DFT results

r2SCAN+rVV10 gives the Cu$_{15}$Si$_4$(110)/fcc Co(110) interface a separation work of 4.25 J/m², a shortest distance across the interface of 2.35 Å and a Φ(Cu$_{15}$Si$_4$) − Φ(Co) of -0.13 eV.
r2SCAN+rVV10 predicts that B-terminated ReB$_2$(0001) covered by Nb(110) (remark: this method failed its lab check) has an ideal work of separation (W$_{sep}$) of 4.73 J/m², a work of adhesion (capped at twice the metal surface energy) of 4.73 J/m² and a contact angle of 25 °.
r2SCAN+rVV10 gives the GeSe(001)/SiGe(110) interface a separation work of 1.18 J/m², a shortest distance across the interface of 2.34 Å and a potential step due to the interface dipole of -0.58 eV.
r2SCAN+rVV10 predicts that the YPd$_3$(100)/monoclinic Al$_2$O$_3$(100) interface (remark: this method failed a lab check: work of separation) has a separation work of 0.97 J/m².
r2SCAN+rVV10 predicts that the Nb$_2$AlC(0001)/B$_6$As(01$\bar{1}$2) interface (remark: this method failed a lab check: work of separation) has a separation work of 4.63 J/m².
r2SCAN+rVV10 gives Li$_3$PO$_4$(010) covered by Au(001) (remark: this method failed a lab check: a work of adhesion's change between two substrates) an ideal work of separation (W$_{sep}$) of 0.58 J/m², a work of adhesion (capped at twice the metal surface energy) of 0.58 J/m² and a contact angle of 126 °.
r2SCAN+rVV10 predicts that the MoSe$_2$(0001)/Tb$_2$O$_2$Te(101) interface has a separation work of 0.51 J/m², a shortest distance across the interface of 3.04 Å and a potential step due to the interface dipole of 1.19 eV.
r2SCAN+rVV10 predicts that the BP(110)/BaZnOS(110) interface has a separation work of 1.78 J/m², a shortest distance across the interface of 1.50 Å and a potential step due to the interface dipole of 1.91 eV.
r2SCAN+rVV10 predicts that the Ba$_2$ZnO$_3$(010)/InGaAs$_2$(100) [zincblende (110)] interface has a separation work of 0.56 J/m², a shortest distance across the interface of 2.08 Å and a potential step due to the interface dipole of -2.13 eV.
r2SCAN+rVV10 gives the InGaAs$_2$(001) [zincblende (100)]/MgS(100) interface a separation work of 0.38 J/m², a shortest distance across the interface of 2.54 Å and a potential step due to the interface dipole of 0.92 eV.
r2SCAN+rVV10 gives the Cu(110)/LiAlGe(110) interface (remark: this method failed a lab check: work of separation) a separation work of 2.41 J/m².
r2SCAN+rVV10 predicts that P42/mnm TaO2(110) on P63/mmc CrSb(0001) has a separation work of 1.73 J/m², a shortest distance across the interface of 1.99 Å and a Φ(TaO$_2$) − Φ(CrSb) of 0.39 eV.
r2SCAN+rVV10 predicts that I4/mcm TlSe(100) on Fdd2 Ag2O3(110) has a separation work of 2.21 J/m², a shortest distance across the interface of 1.68 Å and a potential step due to the interface dipole of -0.93 eV.
r2SCAN+rVV10 gives the MgSiAs$_2$(100)/MgGeP$_2$(100) interface, lattice match 2 a separation work of 2.21 J/m², a minimum film–substrate interatomic distance of 2.25 Å and an interface dipole barrier of 0.05 eV.
r2SCAN+rVV10 predicts that the MoO$_3$(100)/BaS$_3$(100) interface has a separation work of 0.35 J/m², a shortest distance across the interface of 2.65 Å and a potential step due to the interface dipole of 0.89 eV.
r2SCAN+rVV10 predicts that Ag(001) on Sr-ended SrMoO3(001) (cubic perovskite structure) has an ideal work of separation (W$_{sep}$) of 0.98 J/m², a work of adhesion (capped at twice the metal surface energy) of 0.98 J/m² and a contact angle of 104 °.
r2SCAN+rVV10 gives the TaN(10$\bar{1}$1) (P$\bar{6}$2m)/Nd(0001) interface a separation work of 2.98 J/m², a shortest distance across the interface of 2.26 Å and a Φ(TaN) − Φ(Nd) of 0.73 eV.
r2SCAN+rVV10 gives the RuO$_2$(110)/SrSn$_2$As$_2$(0001) interface a separation work of 1.12 J/m², a shortest distance across the interface of 2.00 Å and a Φ(RuO$_2$) − Φ(SrSn$_2$As$_2$) of 1.74 eV.
r2SCAN+rVV10 gives Ta$_2$C(0001) covered by Tl(0001) an ideal work of separation (W$_{sep}$) of 2.21 J/m², a work of adhesion (capped at twice the metal surface energy) of 0.94 J/m², a contact angle of 0 ° and an interfacial separation of 2.52 Å.
r2SCAN+rVV10 predicts that P63/mmc RhTe(10-10) on Fddd TiSi2(111) has a separation work of 2.11 J/m², a shortest distance across the interface of 2.28 Å and a Φ(RhTe) − Φ(TiSi$_2$) of 0.23 eV.
r2SCAN+rVV10 gives the Ti$_5$Si$_4$(100)/InSe(0001) (P$\bar{6}$m2) interface (remark: this method failed a lab check: work of separation) a separation work of 1.41 J/m².
r2SCAN+rVV10 gives the Gd$_2$O$_3$(110)/Dy$_2$O$_3$(110) interface a separation work of 3.12 J/m², a shortest distance across the interface of 2.25 Å and a potential step due to the interface dipole of -0.34 eV.
r2SCAN+rVV10 predicts that the TiGe$_2$(111)/PrHg(100) interface has a separation work of 2.78 J/m², a shortest distance across the interface of 2.87 Å and a Φ(TiGe$_2$) − Φ(PrHg) of 1.24 eV.
r2SCAN+rVV10 predicts that the ferroelectric orthorhombic HfO$_2$(100)/Ba$_2$OTe(001) interface has a separation work of 0.77 J/m², a shortest distance across the interface of 2.81 Å and a potential step due to the interface dipole of 1.51 eV.